Computed values

With PET-MAD-S 1.6 (machine-learned potential), we obtain for K2CaMgF6 (Fm-3m) a ΔEf of -3.7 eV/atom. Calculations on C15 LaPt2 (Fd-3m) with r2SCAN yield a νH of 0.319, a vL (polycrystal) of 4.062 km/s, a transverse acoustic velocity vT in polycrystalline form of 2.095 km/s and a θD from the mean sound velocity of 257.6 K. As measured, it has a Debye temperature of 236 K. Calculations on MgAu2 (Fd-3m) with PW91 yield a ΔEf of -0.3 eV/atom. Calculations on fluorite-type LaH2 (Fm-3m) (+1% (001) biaxial strain) with PBEsol yield a ρ0λ within the basal plane of 17.11 10⁻¹⁶ Ω m², a bulk resistivity × MFP, c direction of 16.33 10⁻¹⁶ Ω m², a strain energy of 0.679 meV/atom and a mean biaxial stress (tension positive) of 0.771 GPa. With HSE06+D3(BJ), we obtain for antifluorite Na2Se (uniaxial strain ε = -1.5% along [001]) a calculated bandgap energy of 3.0 eV. With r2SCAN, we obtain for fluorite-type BaCl2 a ΔEf of -2.9 eV/atom. Experimentally, BaCl2 (Pnma) has a formation enthalpy of -858.6 kJ/mol. With PBEsol, we obtain for Sn3SiO8 (Immm) a mean interatomic distance between silicon and its 6 nearest neighbouring atoms of 1.844 Å. Calculations on rock-salt SrS (Fm-3m) with PBE (remark: without LO-TO splitting) yield a highest Γ-point phonon frequency of 173 cm⁻¹. Experimentally, it has a zone-centre TO phonon of 185 cm⁻¹.